DFT results

According to HSE06, MgTa2Ti in P4/mmm has an elastic constant C44 of 59.26 GPa.
According to LDA, Ca2Li3 in P-3m1 has a density of states within about 0.2 eV of the Fermi level of 0.892 states/eV per atom.